N on O's site in amorphous InGaZnO4, at an O site originally bonded to Zn at 1.97 Å, Ga at 2.01 Å, In at 2.11 Å, In at 2.54 Å
functional: r2SCAN meta-GGA
remark: a learned potential made the glass; not checked against measurements, and a related check on crystals missed; one site in one model
O-vacancy filling reaction energy vs. ½N$_2$ (q$_{empty}$ = 0, q$_{filled}$ = -1, E$_F$ at CBM, favorable below zero): 0.70 eV
O-vacancy filling reaction energy vs. ½N$_2$ (q$_{empty}$ = +2, q$_{filled}$ = -1, E$_F$ at CBM, favorable below zero): 0.72 eV

O vacancy holding two H in amorphous In-Ga oxide (In:Ga = 3:1), Fermi level at the conduction band minimum, against ½O2 and ½H2
functional: r2SCAN meta-GGA
remark: a learned potential made the glass; not checked against measurements
SD of E$_{form}$ over sites (charge state +2): 0.51 eV
SD of E$_{form}$ over sites (charge state 0): 0.31 eV